When ZnHgTe2 (P3m1) (-1.5% biaxial strain in the (11-20) plane) is calculated with WC, the strain-induced change in total energy is 3.017 meV atom⁻¹ and the avg. in-plane stress (+ = tension) is -1.022 GPa.